Within DFT-r2SCAN, Ti₃S₄ [No. 12] is found to have a magnetic moment per atom of 0.17 Bohr magnetons per atom. Within r2SCAN+U, Rb2NpPuO6 [Fm-3m] is found to have a magnetic moment per atom of 0.00 Bohr magnetons per atom. Within DFT-r2SCAN, Ca2MgNi9 [R-3m] is found to have a magnetic moment per atom of 0.29 Bohr magnetons per atom. Within DFT-r2SCAN, FeV₇ [No. 139] is found to have a magnetic moment per atom of 0.00 Bohr magnetons per atom. NpCu₂NaCl₈ [No. 2] was studied in r2SCAN+rVV10, where its magnetic moment per atom equals 0.17 Bohr magnetons per atom. RuFe₃Zr₄ [No. 123] was studied in DFT-r2SCAN, where its magnetic moment per atom equals 0.00 Bohr magnetons per atom. Within DFT-r2SCAN, VCoPd [C2/m] is found to have a magnetic moment per atom of 0.00 Bohr magnetons per atom. Al₂ZnTi₉ [No. 123] was studied in DFT-r2SCAN, where its magnetic moment per atom equals 0.00 Bohr magnetons per atom. Within DFT-r2SCAN, MnWNb₁₄ [No. 123] is found to have a magnetic moment per atom of 0.00 Bohr magnetons per atom. Within DFT-r2SCAN, Sn₄Ni₈Gd₃ [No. 186] is found to have a magnetic moment per atom of 1.57 Bohr magnetons per atom. Within DFT-r2SCAN, Ni6SnGe [P4/mmm] is found to have a magnetic moment per atom of 0.03 Bohr magnetons per atom. Within DFT-r2SCAN, Sc9In2Al [P4/mmm] is found to have a magnetic moment per atom of 0.46 Bohr magnetons per atom.